DFT results

With r2SCAN+rVV10, we obtain for Ba3Ni [Cmcm] a product of resistivity and electron mean free path along the least favourable axis of 79.7 ×10⁻¹⁶ Ω m².
Calculations on Sr2NiSi [R3m] with r2SCAN+rVV10 yield a product of resistivity and electron mean free path along the least favourable axis of 139 ×10⁻¹⁶ Ω m².
Calculations on SrLaAl [Cmcm] with r2SCAN yield a product of resistivity and electron mean free path along the least favourable axis of 61.6 ×10⁻¹⁶ Ω m².
With r2SCAN, we obtain for SrLa2Ru [R-3m] a product of resistivity and electron mean free path along the least favourable axis of 55.5 ×10⁻¹⁶ Ω m².
Calculations on hexagonal intermetallic Ba2RhZn [P63/mmc, No. 194] with r2SCAN+rVV10 yield a product of resistivity and electron mean free path along the least favourable axis of 196 ×10⁻¹⁶ Ω m².
Calculations on orthorhombic La4GeP2 [Cmcm, No. 63] with r2SCAN+rVV10 yield a product of resistivity and electron mean free path along the least favourable axis of 501 ×10⁻¹⁶ Ω m².
With r2SCAN, we obtain for Y5InSi2 [I4/mcm] a product of resistivity and electron mean free path along the least favourable axis of 87.0 ×10⁻¹⁶ Ω m².
With r2SCAN, we obtain for orthorhombic intermetallic Zr2PtCu [Amm2, No. 38] a product of resistivity and electron mean free path along the least favourable axis of 27.5 ×10⁻¹⁶ Ω m².
Calculations on monoclinic intermetallic Sr8CuIn2 [C2/m, No. 12] with r2SCAN yield a product of resistivity and electron mean free path along the least favourable axis of 109 ×10⁻¹⁶ Ω m².
With r2SCAN, we obtain for triclinic La3BCCl3 [P-1, No. 2] a product of resistivity and electron mean free path along the least favourable axis of 581 ×10⁻¹⁶ Ω m².
With r2SCAN, we obtain for monoclinic yttrium nickel phosphide Y2NiP [P21/m, No. 11] a product of resistivity and electron mean free path along the least favourable axis of 214 ×10⁻¹⁶ Ω m².
Calculations on CrNi3Pd4 [C2/m] with r2SCAN yield a product of resistivity and electron mean free path along the least favourable axis of 17.6 ×10⁻¹⁶ Ω m² and a degree of spin polarization of the current of 25 %.
With r2SCAN+rVV10, we obtain for tetragonal intermetallic BaScPt [P4/nmm, No. 129] a product of resistivity and electron mean free path along the least favourable axis of 104 ×10⁻¹⁶ Ω m².
With r2SCAN+rVV10, we obtain for tetragonal strontium ruthenium boride SrRuB [P4/nmm, No. 129] a product of resistivity and electron mean free path along the least favourable axis of 171 ×10⁻¹⁶ Ω m².
With r2SCAN+rVV10, we obtain for tetragonal strontium iridium germanide SrIrGe [P4/nmm, No. 129] a product of resistivity and electron mean free path along the least favourable axis of 35.7 ×10⁻¹⁶ Ω m².
With r2SCAN+rVV10, we obtain for monoclinic barium rhodium oxide Ba4RhO [P2/m, No. 10] a product of resistivity and electron mean free path along the least favourable axis of 130 ×10⁻¹⁶ Ω m².
With r2SCAN, we obtain for trigonal intermetallic Ba6Rh2Pd [P-31m, No. 162] a product of resistivity and electron mean free path along the least favourable axis of 55.8 ×10⁻¹⁶ Ω m².
With r2SCAN+rVV10, we obtain for NaBa3O2 [Cmcm] a product of resistivity and electron mean free path along the least favourable axis of 272 ×10⁻¹⁶ Ω m².
Calculations on tetragonal lanthanum yttrium magnesium carbide LaY2MgC [P4/mmm, No. 123] with r2SCAN yield a product of resistivity and electron mean free path along the least favourable axis of 43.2 ×10⁻¹⁶ Ω m².
With r2SCAN, we obtain for rhombohedral barium platinum gold nitride Ba6Pt2AuN [R3, No. 146] a product of resistivity and electron mean free path along the least favourable axis of 99.1 ×10⁻¹⁶ Ω m² and a degree of spin polarization of the current of 7 %.
With r2SCAN, we obtain for BaCa2Ag2 [I4/mmm] a product of resistivity and electron mean free path along the least favourable axis of 51.3 ×10⁻¹⁶ Ω m².
With r2SCAN+rVV10, we obtain for orthorhombic lanthanum scandium carbide LaScC [Pmmn, No. 59] a product of resistivity and electron mean free path along the least favourable axis of 78.4 ×10⁻¹⁶ Ω m².
With r2SCAN, we obtain for triclinic chromium antimonide CrSb2 [P-1, No. 2] a product of resistivity and electron mean free path along the least favourable axis of 206 ×10⁻¹⁶ Ω m².